First-principles data

formula  space group  theory  result
orthorhombic AlAg₃Ba₄  #25  r2SCAN  interband ε2 (0.5 eV) 55; interband ε2 (0.75 eV) 34; interband ε2 (1 eV) 25; interband ε2 (1.25 eV) 21; interband ε2 (1.5 eV) 16; interband ε2 (2 eV) 7.9
tetragonal Sn₃Pd₁₂Ta  #123  r2SCAN  colour CIELAB (L*) 84; colour CIELAB (a*) 0.00; colour CIELAB (b*) 4; colour CIELAB (C*) 4
orthorhombic Zn₄La₂CaSi₄  #71  r2SCAN  reflectance (450 nm) 49 %; reflectance (550 nm) 51 %; reflectance (633 nm) 50 %; reflectance (650 nm) 50 %
Fe3GaSn2  P6/mmm  r2SCAN  resistivity times mean free path along worst axis 65.4 ×10⁻¹⁶ Ω m²